The Sn_Ga–Li_Ga complex in wurtzite GaN (P63mc) (charge 0, spin 1/2, about C1 symmetry, nucleus: Ga with 4 N at 1.93 to 1.95 Å, 1.94 Å from the atom with the most spin) was studied in PBEsol on HSE06 geometries (remark: the isotropic part lacks core polarization), where its Fermi contact term for ⁶⁹Ga equals -73.2 MHz and its anisotropic part (A∥ − a_iso)/2 of the ⁶⁹Ga hyperfine interaction equals -1.65 MHz.
Within transition-state theory with Eckart tunneling on ωB97M-V//ωB97X-D3(BJ), the exchange reaction InCl3(g) + SiH(CH3)3(g) → InHCl2(g) + SiCl(CH3)3(g) (remark: not checked against measurements) is found to have a log10 rate constant (cm3 molecule-1 s-1, 100 °C, high-P limit) of -21.4, a log10 rate constant (cm3 molecule-1 s-1, 200 °C, high-P limit) of -19.9, a log10 rate constant (cm3 molecule-1 s-1, 300 °C, high-P limit) of -19.0 and a log10 rate constant (cm3 molecule-1 s-1, 400 °C, high-P limit) of -18.3.
The etch step (*Ge)SiF3 + HF(g) + H2O(g) → *GeH + H2O(g) + SiF4(g) (HF breaking the last Si-Ge back bond, with H2O as the proton's relay) on Ge(111), with one H on each top Ge atom (1.25 nm² cell) was studied in transition-state theory on rev-vdW-DF2//r2SCAN+rVV10 (remark: r2SCAN+rVV10 missed its lab check on barriers; other bonds change too), where its log10(k/s⁻¹) for barrier crossing from the adsorbed state at 25 °C equals -4.5, its log10(k/s⁻¹) for barrier crossing from the adsorbed state at 250 °C equals 2.1 and its log10(k/s⁻¹) for barrier crossing from the adsorbed state at 600 °C equals 5.5.
The W_Hf–La_Hf complex in ordered Hf0.5Zr0.5O2 (Pc) (polar orthorhombic phase, Hf and Zr in alternate (001) planes, charge -2, spin 3/2, about C1 symmetry, nucleus: La with 8 O at 2.23 to 3.00 Å, part of the defect, 3.44 Å from the atom with the most spin) was studied in PBEsol on HSE06 geometries, where its N↑ − N↓ in the atom's Voronoi cell equals 0.012 electrons.
Within optB86b-vdW on r2SCAN geometries, Zr on Mo's site in MoSi2 (I4/mmm) (remark: not checked against measurements; may not be converged with the cell's size) is found to have a solution energy of Zr relative to bulk Zr and bulk Mo of 0.95 eV.
Within r2SCAN-D4/SMD//B3LYP-D4, the aqueous cleavage of the In-P bond of In(OH)2(H2O)-PH2 (a cluster model of InP) by acid hydrolysis with H3O⁺ (6 further explicit waters, etchant at 1 mol/L, hydrolysis) (remark: this method missed its lab check; the metal has fewer neighbors than in many solids, so may react far more easily than its film; the metal may hold too few waters; ωB97M-V's barriers on metals are below measured ones) is found to have a ΔG‡(25 °C, largest rise from reactants or any earlier minimum) of 71.8 kJ mol⁻¹ and a log₁₀(k_TST/s⁻¹) per bond (25 °C, [etchant] = 1 M) of 0.2.
Within PBE0-D3(BJ)/SMD//B3LYP-D4, the aqueous cleavage of the Si-Si bond of SiHF-Si on an edge of a ten-atom cage cut from silicon and capped with H, as on a (100) face (a cluster model of silicon) by NH2O⁻ (3 further explicit waters, etchant at 1 mol/L, an alternative to the lowest path found, associative path) (remark: this method missed its lab check; rough, as a constrained structure stands in for a saddle) is found to have a ΔG‡(25 °C, largest rise from reactants or any earlier minimum) of 64.9 kJ mol⁻¹.
N2O* → N2* + O* on Ru(0001) at a MeCp precoverage of 1.9 nm⁻² (1.59 nm² surface supercell) was studied in harmonic transition-state theory on r2SCAN+rVV10//rev-vdW-DF2 (remark: the same calculation in rev-vdW-DF2 missed its lab check on clean surfaces' barriers), where its log₁₀ of the forward rate constant kf (s⁻¹) at 200 °C equals 11.1, its log₁₀ of the forward rate constant kf (s⁻¹) at 300 °C equals 11.4, its log₁₀ of the forward rate constant kf (s⁻¹) at 400 °C equals 11.7, its log10(k_rev/s⁻¹) at 300 °C, per site at unit coverages equals -14.2 and its log10 of the reactive uptake coefficient at 300 °C, excluding site blocking by the layer equals 0.0.
the reaction Mo(acac)3* + H* → Mo(acac)2* + Hacac* on Mo(110) precovered with 9.1 H per nm² (1.75 nm² cell, Hacac: acetylacetone (enol), acac: acetylacetonate) was studied in harmonic transition-state theory on RPBE//rev-vdW-DF2 (remark: the barrier may be too low, as DFT didn't follow the whole path; DFT didn't follow the whole path; may be too fast, as any rise to the separated fragments isn't counted), where its log10 k_fwd (s⁻¹ per site, unit coverages) at 200 °C equals -14.6, its log10 k_fwd (s⁻¹ per site, unit coverages) at 300 °C equals -9.7 and its log10 k_fwd (s⁻¹ per site, unit coverages) at 400 °C equals -6.3.
Within HSE06 + one-dimensional multiphonon theory, the Au_Ti defect in antiferrodistortive SrTiO3 (spin state with total moment 0 μB for defect charge -1 and 1 μB for defect charge -2) (remark: one charge is never the lowest (negative U); depends on the cell's size; may include a distortion of the host itself; depends on where the coupling is taken; such values missed their lab check badly, and real capture can be far faster) is found to have an electron trapping cross-section at 300 K, direct multiphonon mechanism, trap charge -1 before capture of 2.5e-16 cm², an electron trapping cross-section at 150 K, direct multiphonon mechanism, trap charge -1 before capture of 3e-16 cm², an electron trapping cross-section at 450 K, direct multiphonon mechanism, trap charge -1 before capture of 2.3e-16 cm², an electron capture coefficient Cn at 300 K by direct multiphonon capture, initial charge state -1 of 2.9e-09 cm³/s and an apparent activation energy for thermally activated electron capture, from σn(T) near 300 K, capture at charge -1 of -0.01 eV.
a single Fe adatom at an A step (with a square microfacet) of Au(111) was studied in r2SCAN+rVV10 (remark: the adatom is metastable, as it's lower once it enters or rearranges the surface), where its closest Au contact distance at the base of the step equals 2.54 angstrom, its Bader charge at the foot of the step equals 0.79 e and its magnitude of the Hirshfeld-partitioned spin moment at the step foot equals 3.43 μB.
Within r2SCAN, t-phase HfO2 (P42/nmc) with 6.25% Li (cation-site basis) and 4.69% compensating O vacancies (O-site basis) (fully relaxed Hf30Li2O61 supercell, one special quasi-random structure) (remark: not checked against measurements; the tetragonal cell is distorted, and is tetragonal only on average) is found to have a minimum pseudocubic lattice parameter of 5.088 angstrom, an intermediate pseudocubic lattice constant of 5.100 angstrom and a longest cell edge in the pseudocubic setting of 5.112 angstrom.
Within r2SCAN+rVV10, rock salt ZnO with Na on 16.7% of the cation sites and Y on 16.7% of the cation sites (stress-free, one quasi-random Zn32Na8Y8O48 cell) is found to have an effective coordination number of O of 5.4 and a mean interatomic distance from O to its bonded neighbors of 2.172 angstrom.
Within DD-PBE0, interstitial O in a-InGaZnO4 cooled at a rate of 270 K ps⁻¹ (site hosting a peroxo group at defect charge 0, one O having Zn neighbors at 1.94 and 1.98 Å, its partner Zn at 1.93 Å and In at 2.15 Å) (remark: a learned potential made the glass; not checked against measurements, and a related check on crystals missed; a single hole may be bound too weakly; one site in one model; includes a lasting rearrangement of the glass) is found to have an effective Hubbard correlation energy U of the defect of -0.35 eV.
An Al atom (in C4H10AlO; bonded to O and C, and to 2 O of the surface) of the adsorbed product of the step O-H* + AlMe2(OiPr) → O-AlMe(OiPr)* + CH4 on hydroxylated anatase TiO2(001) at a terminal OH coverage of 4.7 nm⁻² (surface coverage 0.78 nm⁻²) was studied in PBEsol ΔSCF on r2SCAN+rVV10 geometries (remark: not checked against measurements; the real surface's full reconstruction is left out; the product may have lower forms), where its Al 2p3/2 XPS chemical shift with respect to Al bound to O and 2 C in gas-phase dimethylaluminium isopropoxide equals -0.76 eV.
SiH3Cl adsorbed on Co/Si-terminated CoSi(100) precovered with 4.3 PF3 per nm² (1.17 nm² cell) was studied in rev-vdW-DF2 (remark: a rough estimate, and no saddle; the path's top lies elsewhere), where its penetration energy of the molecule through the preadsorbed layer vs. gas phase equals 0.25 eV.
Within r2SCAN+rVV10, a lone Sn adatom on otherwise adsorbate-free α-Al2O3(0001) is found to have a nearest-neighbour distance to O at the saddle point for the most facile hop of 2.36 angstrom, a zTS − z_top(clean) for the lowest-barrier hop of 1.96 angstrom, a q_Bader at the saddle point of the easiest hop of 0.17 e and a magnitude of the adatom's Hirshfeld magnetic moment (spin only) at the easiest hop's transition state of 0.00 μB.
intergranular diffusion of F along the Σ9 (221)[1-10] symmetric tilt boundary in bcc W was studied in RPBE (remark: the same calculation in r2SCAN missed its lab check), where its energy of substitutional F above the most favourable F configuration there equals 0.00 eV.
An F atom (in a molecule with no bond to the surface; bonded to C; F-C 1.36 Å; one of 2 alike) of intact adsorbed hexafluorobutadiene on a-SiO2 (4.1 OH/nm²) (surface coverage 0.69 nm⁻²) was studied in PBEsol ΔSCF on r2SCAN+rVV10 geometries (remark: not checked against measurements; one small patch, and a learned potential made the glass; the surface is metastable, as it has a lower form), where its F 1s CLS relative to the F atom bonded to C in gas-phase C4F6, d(F–C) 1.35 Å equals -0.73 eV.
Within ωB97M-V/SMD//B3LYP-D4 with no outer waters, aqueous [Te(H3SiO4)(OH)3] (seesaw, singlet, ligand bound by 1 O, protonated at O ×3; ligand, in any protonation state: silicate) is found to have a Wiberg bond order of the Te–O bond to the ligand of 0.47, a smallest Wiberg bond order among the Te–OH bonds of 0.62 and a maximum Te–OH Wiberg bond index of 0.76.
Within LC-ωPBE-D3(BJ)/SMD//B3LYP-D4 with no outer waters and a literature proton hydration energy, the aqueous-phase deprotonation step [Pb(C2O4)(H2O)2] → [Pb(C2O4)(OH)(H2O)]⁻ + H⁺ (ligand, in any protonation state: oxalate) (remark: the same calculation in ωB97M-V/SMD missed its lab check; the method's mean absolute error on like measurements is 4.1 log units) is found to have a pKa (25 °C) of 12.0.
S on As's site next to interstitial H in zinc-blende GaAs (F-43m) (charge +1, spin 1/2, about C3v symmetry, nucleus: As with 4 Ga at 2.44 to 2.45 Å, 8.52 Å from the atom with the most spin, mean of 3 alike) was studied in r2SCAN on HSE06 geometries (remark: this charge is never the stable one; rough, as it's sensitive to the k-mesh), where its CQ(⁷⁵As) equals -5.31 MHz.
In2O3 (Ia-3) with P on 3.12% of the In sites (9.5×10²⁰ cm⁻³) (periodic array of neutral dopants, site beside 6 O, at the undoped r2SCAN lattice, site symmetry 2, no spin-orbit coupling) was studied in LAK on r2SCAN geometries (remark: not checked against measurements), where its Fermi level relative to the conduction band minimum equals 1.624 eV.
Within rev-vdW-DF2, CH3CHI* → CH2CHI* + H* on Pt(111) (remark: this method missed its lab check) is found to have a transition-state energy relative to the adsorbed reactant of 0.95 eV.